DFT results

We ran ωB97M-V//ωB97X-D3(BJ) on the gas-phase dissociative ionization e⁻ + TeMe2 → TeMe⁺ + CH3 + 2 e⁻ (remark: not checked against measurements) and found that its 0 K thermochemical threshold energy is 10.55 eV.

We ran ωB97M-V//ωB97X-D3(BJ) on the gas-phase dissociative electron attachment e⁻ + MoCp2H2 → MoCp2H⁻ + H (remark: not checked against measurements) and found that its 0 K thermochemical threshold energy is 2.19 eV.

When the gas-phase dissociative ionization e⁻ + Ag(N2) → Ag⁺ + N2 + 2 e⁻ is calculated with PBE0-D3(BJ)//ωB97X-D3(BJ) (remark: not checked against measurements), the 0 K thermochemical threshold energy is 7.65 eV.

We ran CCSD(T)//ωB97X-D3(BJ) on dissociative ionization of gaseous RuCl(OH) by electron impact to give RuCl + OH⁺ + 2 e⁻ (remark: not checked against measurements) and found that its 0 K thermochemical threshold energy is 16.85 eV.

When the gas-phase DEA pathway from Co(CO)(NO) to the fragment anion NO⁻ and its neutral counterpart Co(CO) is calculated with CCSD(T)//ωB97X-D3(BJ) (remark: not checked against measurements; some of this molecule's thresholds have a large triples correction), the 0 K thermochemical threshold energy is 2.06 eV.

We ran ωB97M-V//ωB97X-D3(BJ) on the gas-phase dissociative electron attachment e⁻ + Ir(C5Me5) → Ir + C5Me5⁻ (remark: not checked against measurements; includes a large, rough spin-orbit shift; a ground state's spin is unsure) and found that its 0 K thermochemical threshold energy is 1.71 eV.

We ran B2GP-PLYP-D3(BJ)//ωB97X-D3(BJ) on the gas-phase dissociative ionization e⁻ + ZrCpH → ZrH + Cp⁺ + 2 e⁻ (remark: not checked against measurements; a ground state's spin is unsure) and found that its 0 K thermochemical threshold energy is 13.14 eV.

When the gas-phase dissociative electron attachment e⁻ + CoCl2(NCMe) → CoCl(NCMe)⁻ (rearranged) + Cl (NCMe: acetonitrile) is calculated with B2GP-PLYP-D3(BJ)//ωB97X-D3(BJ) (remark: not checked against measurements; a ground state's spin is unsure), the 0 K thermochemical threshold energy is 2.91 eV.

When the gas-phase dissociative ionization e⁻ + Si2H6 → Si2H5 + H⁺ + 2 e⁻ is calculated with CCSD(T)//ωB97X-D3(BJ) (remark: not checked against measurements), the 0 K thermochemical threshold energy is 17.37 eV.

We ran B2GP-PLYP-D3(BJ)//ωB97X-D3(BJ) on the gas-phase dissociative electron attachment e⁻ + GaH2I → GaHI + H⁻ (remark: not checked against measurements) and found that its 0 K thermochemical threshold energy is 2.66 eV.

When the gas-phase dissociative electron attachment e⁻ + PH(NHMe)2 → PH(NHMe)⁻ + NHMe is calculated with PBE0-D3(BJ)//ωB97X-D3(BJ) (remark: not checked against measurements), the 0 K thermochemical threshold energy is 2.45 eV.

We ran ωB97M-V//ωB97X-D3(BJ) on the gas-phase dissociative electron attachment e⁻ + Si(O)Me → SiO + CH3⁻ (remark: not checked against measurements) and found that its 0 K thermochemical threshold energy is 0.81 eV.

We ran PBE0-D3(BJ)//ωB97X-D3(BJ) on the gas-phase dissociative ionization e⁻ + Si(tBu)Cl2 → SiCl2⁺ + tBu + 2 e⁻ (remark: not checked against measurements) and found that its 0 K thermochemical threshold energy is 11.20 eV.

When the gas-phase dissociative ionization e⁻ + AlMe(CF3) → AlMe⁺ + CF3 + 2 e⁻ is calculated with CCSD(T)//ωB97X-D3(BJ) (remark: not checked against measurements), the 0 K thermochemical threshold energy is 9.68 eV.

When Bi⁺ production in the gas phase through e⁻ + BiS → Bi⁺ + S + 2e⁻ is calculated with B2GP-PLYP-D3(BJ)//ωB97X-D3(BJ) (remark: not checked against measurements; an atom's spin-orbit lowering may be too small), the 0 K thermochemical threshold energy is 10.49 eV.

When the gas-phase dissociative electron attachment e⁻ + SiMe3(NCO) → SiMe3⁻ + NCO is calculated with ωB97M-V//ωB97X-D3(BJ) (remark: not checked against measurements), the 0 K thermochemical threshold energy is 4.50 eV.

When dissociative ionization of gas-phase CH₂Cl by electron impact to give CHCl⁺ + H + 2e⁻ is calculated with B2GP-PLYP-D3(BJ)//ωB97X-D3(BJ) (remark: not checked against measurements), the 0 K thermochemical threshold energy is 13.39 eV.

We ran PBE0-D3(BJ)//ωB97X-D3(BJ) on the gas-phase ion-pair formation e⁻ + Si(nPr)F3 → Si(nPr)F2⁺ + F⁻ + e⁻ (remark: not checked against measurements) and found that its 0 K thermochemical threshold energy is 10.73 eV.

We ran PBE0-D3(BJ)//ωB97X-D3(BJ) on the gas-phase dissociative ionization e⁻ + TeHPh → TeH⁺ + Ph + 2 e⁻ (remark: not checked against measurements) and found that its 0 K thermochemical threshold energy is 11.69 eV.

When electron-impact ion-pair formation from gas-phase SnCl(OH)₃ yielding SnCl(OH)₂⁺ and OH⁻ is calculated with B2GP-PLYP-D3(BJ)//ωB97X-D3(BJ) (remark: not checked against measurements), the 0 K thermochemical threshold energy is 10.21 eV.

When the gas-phase ion-pair formation e⁻ + SiH3(OMe) → SiH2(OMe)⁺ + H⁻ + e⁻ is calculated with CCSD(T)//ωB97X-D3(BJ) (remark: not checked against measurements), the 0 K thermochemical threshold energy is 10.20 eV.

We ran PBE0-D3(BJ)//ωB97X-D3(BJ) on the gas-phase ion-pair formation e⁻ + Ir(thd)(CO) → Ir(CO)⁻ + thd⁺ (rearranged) + e⁻ (thd: 2,2,6,6-tetramethyl-3,5-heptanedionato) (remark: not checked against measurements) and found that its 0 K thermochemical threshold energy is 8.62 eV.

We ran B2GP-PLYP-D3(BJ)//ωB97X-D3(BJ) on the gas-phase ion-pair formation e⁻ + BH(OtBu) → BH⁻ + OtBu⁺ (rearranged) + e⁻ (remark: not checked against measurements) and found that its 0 K thermochemical threshold energy is 10.96 eV.

We ran r²SCAN-D4//ωB97X-D3(BJ) on electron-induced heterolysis of gas-phase In(NH₃) into the In anion and the NH₃ cation (remark: not checked against measurements; an atom's spin-orbit lowering may be too small) and found that its 0 K thermochemical threshold energy is 9.81 eV.